DFT results

Q: What does RPBE at r2SCAN's lattice give for the C_{O}-Hf_{Al} complex in corundum (Al2O3) (C1-symmetric defect with net charge 0)?
A: The mean distance from C to 2 Al neighbours (for the defect's C) is 1.909 Å.